First-principles data

alpha-quartz SiO2, vacancy-fluorine pair (V_Si–F_O), charge -1, C1 symmetry, atom: the defect's O, with 1 O and 1 Si as neighbours by r2SCAN meta-GGA => ωE (stiffest axis, all other atoms clamped) 750 1/cm, Einstein wavenumber along the intermediate principal axis (all other atoms fixed) 573 1/cm, Einstein wavenumber along the softest principal axis (all other atoms fixed) 271 1/cm
beta-Si3N4, oxygen-phosphorus pair (O_i–P_Si), charge -1, Cs symmetry, atom: the defect's O, with 1 P, 9 N and 2 Si as neighbours by r2SCAN meta-GGA => ωE (stiffest axis, all other atoms clamped) 977 1/cm, Einstein wavenumber along the intermediate principal axis (all other atoms fixed) 423 1/cm, Einstein wavenumber along the softest principal axis (all other atoms fixed) 300 1/cm
2H-MoS2, hydrogen interstitial, 2H polytype, at the measured lattice, charge +1, C3v symmetry, atom: the defect's H, with 1 S as neighbours by r2SCAN meta-GGA => ωE (stiffest axis, all other atoms clamped) 2420 1/cm, Einstein wavenumber along the intermediate principal axis (all other atoms fixed) 467 1/cm, Einstein wavenumber along the softest principal axis (all other atoms fixed) 447 1/cm
4H-SiC [P63mc], Ge on Si's site next to O on C's site, 4H polytype, charge 0, C1 symmetry, atom: the defect's O, with 2 Si as neighbours by r2SCAN meta-GGA => ωE (stiffest axis, all other atoms clamped) 801 1/cm, Einstein wavenumber along the intermediate principal axis (all other atoms fixed) 410 1/cm, Einstein wavenumber along the softest principal axis (all other atoms fixed) 299 1/cm
Si-I, carbon-aluminum pair (C_i–Al_Si), charge 0, C2v symmetry, atom: the defect's Al, with 1 C and 4 Si as neighbours by r2SCAN meta-GGA => ωE (stiffest axis, all other atoms clamped) 457 1/cm, Einstein wavenumber along the intermediate principal axis (all other atoms fixed) 406 1/cm, Einstein wavenumber along the softest principal axis (all other atoms fixed) 142 1/cm
sapphire (Al2O3), silicon-carbon pair (Si_Al–C_O), charge -3, C1 symmetry, atom: the defect's C, with 1 Si and 3 Al as neighbours by r2SCAN meta-GGA => ωE (stiffest axis, all other atoms clamped) 1011 1/cm, Einstein wavenumber along the intermediate principal axis (all other atoms fixed) 873 1/cm, Einstein wavenumber along the softest principal axis (all other atoms fixed) 643 1/cm
m-HfO2, vacancy-silicon pair (V_O–Si_Hf), charge 0, at a 3-fold site of O, C1 symmetry, atom: the defect's Si, with 3 O as neighbours by PBEsol at r2SCAN's lattice => ωE (stiffest axis, all other atoms clamped) 456 1/cm
zircon-type HfSiO4, phosphorus incorporated on the silicon sublattice, charge -1, Cs symmetry, atom: the defect's P, with 3 O and 1 Si as neighbours by RPBE at r2SCAN's lattice => ωE (stiffest axis, all other atoms clamped) 711 1/cm